We ran DFT-PBEsol on P replacing Sn in shandite-type Co₃InSnS₂ (1 in 4) (remark: doubtful: the moment doesn't fit the electron count, so bands are partly filled on this k-mesh) and found that its total magnetic moment per cell is 0.790 μ_B and its maximum site-projected spin moment is 0.082 μ_B.
We ran DFT-PBE on Ga5AlSb6 (P3m1) and found that its unit-cell parameter a is 4.406 Å and its unit cell dimension c is 21.49 Å.
When monoclinic ordered MoS₁.₇₅Se₀.₂₅ (Pm, #6) is calculated with DFT-PBEsol, the calculated largest energy gap near the Fermi level is 0.720 eV and the calculated electronic gap between occupied and empty levels is 0.720 eV.
We ran DFT-PBE on S substituting for P (site 2 of 3) in Nb4AsP3 (Cc) (1 in 12) and found that its substitutional energy is -0.13 eV.